DFT results

Task: estimate the GFN1-xTB (tight binding) result for ordered Si0.5Ge0.5 (space group R-3m) (+3% uniaxial strain along [11-20]).
Answer: energy relative to the unstrained cell 6.591 meV/atom and uniaxial stress, positive in tension 2.936 GPa

Task: estimate the PET-OMat-S (machine-learned potential) result for Al3RhRu5Ti3 (space group P4mm) (+4.5% uniaxial strain along [100], other dimensions held).
Answer: energy relative to the unstrained cell 27.25 meV/atom and uniaxial stress, positive in tension 13.01 GPa

Task: estimate the PET-MAD-S 1.6 (machine-learned potential) result for CuNaSe (space group P4/nmm) (+2.4% uniaxial strain along [110], other dimensions held).
Answer: energy relative to the unstrained cell 2.112 meV/atom and uniaxial stress, positive in tension 1.429 GPa

Task: estimate the GGA-PBEsol result for Al2CTe (space group R3m) (-3% uniaxial strain along [1-100]).
Answer: energy relative to the unstrained cell 7.070 meV/atom and uniaxial stress, positive in tension -3.811 GPa

Task: estimate the GGA-PBEsol result for SrHF (space group F-43m) (+1.5% biaxial strain in the (001) plane, other dimensions held).
Answer: energy relative to the unstrained cell 2.310 meV/atom and mean in-plane stress, positive in tension 1.845 GPa

Task: estimate the GGA-PBEsol result for an atomically thin sheet of HfSe2 (+1.6% uniaxial strain in its plane, at right angles to a shortest lattice vector).
Answer: energy relative to the unstrained cell 2.075 meV/atom and uniaxial stress, positive in tension 1.095 N/m

Task: estimate the LDA result for CrO3 (space group Ama2) (+1.6% biaxial strain in the (010) plane).
Answer: energy relative to the unstrained cell 1.254 meV/atom and mean in-plane stress, positive in tension 0.981 GPa

Q: What does CHGNet 0.3.0 (machine-learned potential) give for Nb2CN (space group Pm) (-2% biaxial strain in the (100) plane)?
A: The energy relative to the unstrained cell is 5.830 meV/atom and the mean in-plane stress, positive in tension is -4.348 GPa.

Q: What does MACE-MPA-0 (machine-learned potential) give for C11b Ni2Ta (+1.5% biaxial strain in the (100) plane)?
A: The energy relative to the unstrained cell is 4.563 meV/atom and the mean in-plane stress, positive in tension is 3.560 GPa.

Task: estimate the PET-OMat-S (machine-learned potential) result for FeWSn2 (space group P21) (+2.4% biaxial strain in the (010) plane, other dimensions held).
Answer: energy relative to the unstrained cell 14.87 meV/atom and mean in-plane stress, positive in tension 5.164 GPa

Task: estimate the PBEsol+D3 result for delafossite InCuO2 (space group R-3m) (+1.6% biaxial strain in the (11-20) plane).
Answer: energy relative to the unstrained cell 5.624 meV/atom and mean in-plane stress, positive in tension 4.072 GPa

Task: estimate the MACE-MPA-0 (machine-learned potential) result for AlB2N3 (space group Cmc21) (-0.8% biaxial strain in the (010) plane).
Answer: energy relative to the unstrained cell 1.669 meV/atom and mean in-plane stress, positive in tension -4.577 GPa

Task: estimate the r2SCAN+D3(BJ) result for In2CS (space group P3m1) (+2% biaxial strain in the (0001) plane, other dimensions held).
Answer: energy relative to the unstrained cell 9.864 meV/atom and mean in-plane stress, positive in tension 3.685 GPa

Q: What does GGA-PBEsol give for Al2LuLaO6 (space group I-42m) (-2.4% biaxial strain in the (100) plane) (remark: doubtful)?
A: The energy relative to the unstrained cell is 17.41 meV/atom.

Task: estimate the MACE-MPA-0+D3(BJ) (machine-learned potential) result for SnSi2O6 (space group C2) (-0.5% uniaxial strain along [100]).
Answer: energy relative to the unstrained cell 0.055 meV/atom and uniaxial stress, positive in tension -0.257 GPa

Task: estimate the MACE-MPA-0 (machine-learned potential) result for Ge2Sb2SeTe4 (space group Cm) (+1.6% biaxial strain in the (001) plane).
Answer: energy relative to the unstrained cell 2.496 meV/atom and mean in-plane stress, positive in tension 0.690 GPa

Task: estimate the GGA-PBE result for GaAl5P6 (space group P31m) (+1.6% biaxial strain in the (0001) plane, other dimensions held).
Answer: energy relative to the unstrained cell 6.568 meV/atom and mean in-plane stress, positive in tension 3.045 GPa

Task: estimate the revTPSS result for L12 GaPt3 (+4.5% uniaxial strain along [001]) (remark: doubtful).
Answer: energy relative to the unstrained cell 20.43 meV/atom

Q: What does GGA-PBEsol give for Sc4AlInN6 (space group C2/m) (+1% uniaxial strain along [010], other dimensions held)?
A: The energy relative to the unstrained cell is 1.273 meV/atom and the uniaxial stress, positive in tension is 3.986 GPa.

Q: What does LDA give for CoTi (space group Pm-3m) (-3% biaxial strain in the (001) plane) (remark: not the ground state; doubtful)?
A: The energy relative to the unstrained cell is 8.572 meV/atom.

Q: What does CHGNet 0.3.0 (machine-learned potential) give for Ti6CN5 (space group P2/m) (+2.4% biaxial strain in the (001) plane)?
A: The energy relative to the unstrained cell is 10.14 meV/atom and the mean in-plane stress, positive in tension is 7.002 GPa.

Task: estimate the SCAN result for cubic perovskite TiSrO3 (+1.5% uniaxial strain along [111], other dimensions held) (remark: doubtful: it includes the strain energy of another functional's geometry).
Answer: energy relative to the unstrained cell -6.711 meV/atom

Task: estimate the GGA-PBEsol result for SnSiO4 (space group Pc) (+2% biaxial strain in the (001) plane).
Answer: energy relative to the unstrained cell 2.682 meV/atom and mean in-plane stress, positive in tension 1.352 GPa

Q: What does revPBE give for a sheet of WSSe (+3% uniaxial strain in its plane, at right angles to a shortest lattice vector)?
A: The energy relative to the unstrained cell is 9.670 meV/atom and the uniaxial stress, positive in tension is 3.307 N/m.

Q: What does LDA give for LuLaO3 (space group P3m1) (-2.4% biaxial strain in the (0001) plane, other dimensions held)?
A: The energy relative to the unstrained cell is 22.23 meV/atom and the mean in-plane stress, positive in tension is -10.93 GPa.

Task: estimate the PET-OMAD-S (machine-learned potential) result for ordered ZnS0.5Te0.5 (space group P-4m2) (-0.75% biaxial strain in the (110) plane).
Answer: energy relative to the unstrained cell 0.644 meV/atom and mean in-plane stress, positive in tension -0.590 GPa

Task: estimate the GGA-PBEsol result for HfO2 (space group P42/nmc) (+1% uniaxial strain along [001]).
Answer: energy relative to the unstrained cell 0.923 meV/atom and uniaxial stress, positive in tension 3.067 GPa

Q: What does GGA-PBEsol give for AuIn4 (space group Ccce) (+2% biaxial strain in the (010) plane) (remark: doubtful)?
A: The energy relative to the unstrained cell is 3.916 meV/atom.

Q: What does GGA-PBE give for AlIn5P6 (space group Pm) (+0.5% biaxial strain in the (001) plane)?
A: The energy relative to the unstrained cell is 0.527 meV/atom and the mean in-plane stress, positive in tension is 0.673 GPa.

Task: estimate the SevenNet-l3i5 (machine-learned potential) result for ordered In0.75Ga0.25P (space group P-43m) (+2.4% biaxial strain in the (111) plane).
Answer: energy relative to the unstrained cell 11.99 meV/atom and mean in-plane stress, positive in tension 3.138 GPa

Q: What does PET-OMat-S (machine-learned potential) give for ordered In0.375Al0.625N (space group P3m1) (+0.75% shear strain between [1-100] and [0001])?
A: The energy relative to the unstrained cell is 0.171 meV/atom and the shear stress is 0.555 GPa.

Q: What does GGA-PBEsol give for a sheet of GaSe (-0.8% biaxial strain in its plane)?
A: The energy relative to the unstrained cell is 1.395 meV/atom and the mean in-plane stress, positive in tension is -0.785 N/m.